First-principles data

Task: estimate the LDA against the same mixture relaxed again result for orthorhombic Be1 Na2 O2 (Ibam) (compare: mixture).
Answer: LDA decomposition energy (compound minus competing-phase mixture) -30 meV per atom

Task: estimate the LDA against the same mixture relaxed again result for tetragonal Al1 Co9 (P4/m) (compare: mixture).
Answer: LDA decomposition energy (compound minus competing-phase mixture) 49 meV per atom